1. short-circuited CoSi2(001)/ZrO2(001)/CoSi2(001) capacitor with a ferroelectric Pca2_1 film and Si-terminated electrodes, 8 cation planes thick, fluorite-type CoSi2 strained to fit the film, abrupt single-domain model, polarization counted from cubic fluorite: LDA on r²SCAN+rVV10 geometries (remark: the same calculation in r2SCAN+rVV10 missed its lab check; includes any change in the interface's bonding) change in the interfacial barrier EC − EF on ferroelectric switching (P away from minus toward the electrode) -0.08 eV
2. zero-bias junction of FE Hf0.5Zr0.5O2(001) (Pca2_1) with O-terminated IrO2(100) on both sides, 8 cation planes thick, ordered alloy, rutile IrO2 strained to fit the film, abrupt single-domain model, polarization counted from cubic fluorite, with 1/2 O added and 1/2 H added for each outermost cation at its top interface, polarized toward the top interface: TASK on r²SCAN+rVV10 geometries (remark: not checked against measurements; sensitive to spin; the reference film became distorted at an interface) Δ(E_CBM − EF) at the top interface relative to the stoichiometric termination 2.11 eV
3. the reaction Ta(CH3O)5(NH3)* → Ta(CH3OH)(CH3O)4(NH2)* on N-terminated ε-TaN(10-11): RPBE//rev-vdW-DF2 (remark: the barrier may be too low, as DFT didn't follow the whole path; a much lower path may exist) barrier height from the adsorbed reactant to the transition state 2.04 eV
4. bixbyite diindium trioxide, vacancy–Mg defect pair (VIn–MgIn), on the In site with 6 O neighbours at a mean 2.18 Å and the In site with 6 O neighbours at a mean 2.19 Å, net spin 3 μB at charge +1 and 2 μB at charge 0: HISS (remark: the same atoms are lower as another defect; such values missed their lab check) E(q = +1, Req of q = 0) − E(q = +1, Req of q = +1) 1.18 eV, Huang–Rhys factor in charge state +1, starting from the geometry of charge state 0 37, effective phonon energy ħΩ in charge state +1, along the +1/0 configuration coordinate 28 meV, E(q = 0, Req of q = +1) − E(q = 0, Req of q = 0) 1.25 eV, Huang–Rhys factor in charge state 0, starting from the geometry of charge state +1 36, effective phonon energy ħΩ in charge state 0, along the +1/0 configuration coordinate 31 meV
5. gaseous P(NEtMe)2(OH), name: bis(ethylmethylamino)(hydroxy)phosphine: binary-encounter-Bethe (BEB) theory on G0W0 levels//ωB97X-D3(BJ) (remark: not checked against measurements) total electron ionization cross section at 10 eV 0.615 Å², total electron ionization cross section at 12 eV 1.56 Å², total electron ionization cross section at 15 eV 4.13 Å², total electron ionization cross section at 20 eV 10.3 Å², total electron ionization cross section at 30 eV 19.3 Å², total electron ionization cross section at 50 eV 26.9 Å²
6. In(CH3O)Cl2 + CH3OH → In(CH3O)2Cl + HCl (gas-phase protonolysis): collision-limit rate theory on CCSD(T)//ωB97X-D3(BJ) (remark: the same calculation in ωB97M-V missed its lab check on rates; no saddle was found, and the real rate may be far lower) upper bound on log10(k∞/cm³ molecule⁻¹ s⁻¹) at 100 °C -21.4, upper bound on log10(k∞/cm³ molecule⁻¹ s⁻¹) at 200 °C -19.1, upper bound on log10(k∞/cm³ molecule⁻¹ s⁻¹) at 300 °C -17.5, upper bound on log10(k∞/cm³ molecule⁻¹ s⁻¹) at 400 °C -16.4
7. alpha-quartz SiO2 in P3221, Zr on Si's site next to interstitial H, net spin 1 μB at charge 0 and 0 μB at charge -1, in a metastable form at charge 0: DD-r²SCAN (remark: one charge is never the lowest (negative U); such values missed their lab check) Eem^vert (e⁻ capture, initial q = 0) 1.51 eV, vertical photoionization energy for electron emission from charge state -1 7.10 eV, vertical emission energy for radiative hole capture at charge state -1 3.48 eV, vertical valence-band-to-defect transition energy, initial charge 0 9.07 eV
8. zinc-blende GaAs in F-43m, interstitial Fe, net spin 4 μB at charge +2 and 3 μB at charge +1, in a metastable form at charge +1: HISS (remark: this method missed its lab check) ε(+/2+) − Ev 0.42 eV, Ec − ε(+/2+) 1.30 eV
9. CoSi2 in Fm-3m, interstitial O, having pushed one Co off its site: LAK + defect scattering theory (remark: not checked against measurements; less reliable, as a host atom has left its site; another form may be the real one; another form has nearly the same energy) Δρ0/c in the dilute limit 26.1 μΩ cm per at.%
10. VN (vanadium(III) nitride) in No. 187, Ni in solid solution, rich limits set by the pure elements or spontaneous vacancies, ignoring other compounds: RPBE on r²SCAN geometries (remark: not checked against measurements) activation energy for interstitial diffusion at equilibrium under V-rich conditions, referenced to the most stable site 6.26 eV, activation energy for interstitial diffusion at equilibrium under N-rich conditions, referenced to the most stable site 8.21 eV
11. reconstructed hydroxylated tetragonal SrTiO3(001), SrO-terminated, with OH bridging two Sr and lattice OH, after replacing 3.3 OH per nm² by F, reaction OH(surface) + HF(g) → F(surface) + H2O(g), 1.21 nm² cell: HSE06//r²SCAN+rVV10 (remark: not checked against measurements) ΔEr averaged over coverage from 0 to this value -0.79 eV, mean reaction energy between 1.7 nm⁻² and this coverage -0.78 eV
12. clean W(110) surface, F atom (in CF; bonded to C) of reacted CF3 (split into CF (on W) and 2 × F (on W)), coverage 0.88 per nm²: PBEsol ΔSCF on r²SCAN+rVV10 geometries (remark: its lab check passed, but had no case like this; other products may be lower) F 1s core-level binding energy (CLBE, Fermi-level reference, aligned to one measured peak) 685.18 eV
13. Ru (elemental ruthenium) in No. 194, vacancy-trapped sulfur, S next to 9 Ru: RPBE on rescaled r²SCAN geometries (remark: not checked against measurements; the small cell strains the interstitial, raising its energy) Eb of interstitial S to the vacancy (no ZPE, Eb > 0 for attraction) 4.57 eV, Eb(S–vacancy) for interstitial S (positive = bound, incl. r²SCAN ZPE) 4.63 eV
14. surface-hydroxylated anatase TiO2(001) (4.7 OH_t/nm²), Cl atom (in Cl3Zr; bonded to Zr; accepting an H bond from O; one of 3 alike) of the adsorbed product of the step O-H* + ZrCl4 → O-ZrCl3* + HCl, coverage 0.78 per nm²: r²SCAN ΔSCF on r²SCAN+rVV10 geometries (remark: its lab check passed, but had no case like this; the real surface's full reconstruction is left out; the product may have lower forms) Cl 2p3/2 core-level binding energy (CLBE, from the surface's pre-adsorption vacuum level, aligned to one measured peak) 204.12 eV
15. charge-compensated Ga-doped tetragonal Hf0.75Zr0.25O2 (P42/nmc) with Ga on 12.5% of cation sites and vacancies on 3.12% of O sites, stress-free, one quasi-random Hf21Zr7Ga4O62 cell: r²SCAN+rVV10 (remark: not checked against measurements; the tetragonal cell is distorted, and is tetragonal only on average) shortest edge length of the pseudo-cubic unit cell 5.033 Å, middle pseudocubic lattice parameter 5.077 Å, largest pseudocubic lattice parameter 5.120 Å
16. reaction Rh(C2H4)2(acac)* → Rh(C2H4)2* + acac* on Rh(211) precovered with 4.5 Si per nm², 1.78 nm² cell, acac: acetylacetonate: r²SCAN+rVV10//rev-vdW-DF2 (remark: the same calculation in rev-vdW-DF2 missed its lab check on clean surfaces' barriers; the slab's lower magnetic state isn't used) barrier height from the adsorbed reactant to the transition state 0.67 eV, apparent activation energy relative to the gas-phase reactant -3.10 eV
17. amorphous InGaO_x (In/Ga = 1/2), O atom (bonded to 2 In and 1 Ga; 3.50 Å from the defect) at an O vacancy (charge 0; the missing O was bonded to 1 In and 2 Ga; nearest metals Ga at 1.2 Å, In at 2.2 Å, Ga at 2.6 Å, Ga at 2.8 Å and Ga at 3.5 Å): LAK on r²SCAN geometries (remark: such values missed their lab check; a learned potential made the glass) ¹⁷O quadrupole coupling C_Q (eQV_zz/h) 3.88 MHz
18. cubic Y2O3 in Ia-3, N on O's site, charge +4, C1 symmetry, local vibrational mode: the 2nd highest of 3, an asymmetric O-N-O stretch: HSE06 at r²SCAN's lattice (remark: its lab check passed, but had no case like this) wave number within the harmonic approximation 1009 1/cm
19. oxidation of Ge(OH)2F–SiH3 (SiGe model cluster) at the Ge–Si bond by CH3COOOH(aq), 3 further explicit waters, etchant at 1 mol/L, multistep oxidation: B3LYP-D4/C-PCM (remark: this method missed its lab check; ωB97M-V's barriers for Ge and SiGe are far above those from measured etch rates) ΔG at 25 °C from the lower to the upper of the two points defining the ωB97M-V barrier 52.9 kJ mol⁻¹
20. Cu in Fm-3m, adsorbed atomic Br on the (111) surface, unreconstructed, with the B step (close-packed, with a triangular microfacet), on the vicinal (332) surface with terraces 11.7 Å wide, one Br per 7.6 Å of step: r²SCAN+rVV10 on rescaled PBEsol geometries (remark: this method missed its lab check) energetic preference for the best step site over the best terrace site (positive for accumulation at steps) 0.25 eV, change in step energy per unit length on moving Br from the terrace to the step -33 meV/Å, log₁₀ of the step/terrace Boltzmann population ratio per site at 25 °C (lowest-energy site of each, dilute limit) 4.2, log₁₀ of the step/terrace Boltzmann population ratio per site at 200 °C (lowest-energy site of each, dilute limit) 2.7, log₁₀ of the step/terrace Boltzmann population ratio per site at 400 °C (lowest-energy site of each, dilute limit) 1.9
21. amorphous Ga-Zn oxide (Ga:Zn = 1:5), O atom (neighbours Zn at 1.96 Å (which has 4 O), Zn at 1.97 Å (4 O), Zn at 2.02 Å (4 O), Zn at 2.07 Å (4 O)), defect-free, quenched sample 4: HSE06 ΔSCF on r²SCAN geometries (remark: not checked against measurements; a learned potential made the glass) O 1s XPS binding energy shift vs. the mean over O atoms in the defect-free film -0.07 eV
22. ZnO (zinc monoxide), Zn-site Pt (PtZn), net spin 2 μB at charge +2 and 1 μB at charge +1: DD-r²SCAN + one-dimensional multiphonon theory with HSE06 coupling (remark: the spin is unsure; the carrier changes its orbital on the way; such values missed their lab check badly, and real capture can be far faster) direct NMP hole capture cross section, 300 K, charge state +1 1.4e-17 cm²
23. thermal ALD of Ni on Ni(111) from Ni(tmeda)Cl2, then N2H4, doses: 10 Pa for 2 s then 100 Pa for 10 s, with 5 s purges, tmeda: tetramethylethylenediamine: a mean-field microkinetic model on r²SCAN+rVV10//rev-vdW-DF2 (worse than guessing on published processes) (remark: this model missed its lab check; the model has no sink for the precursor's carbon, so any that stays limits growth; the precursor may be bound too weakly, as this method favours another spin; saturation is unsure, as dense layers rebuild the surface) lower bound of the atomic layer deposition temperature window, scanned over 50–400 °C 325 °C
24. interstitial O near the interface of HfO2/SiO2 on Si(110), 1.6 Å into the amorphous HfO2 from interface 3, the second interface of SiO2 with HfO2, bonded to 2 Hf + 1 O at charge 0, bonded to 3 Hf at charge -2: r2SCAN meta-GGA (remark: one site in one model; one charge is only metastable; its depth differs with its charge; the same calculation in HSE06 missed its lab check) E(0/-1) − EV, with EV of Si -0.44 eV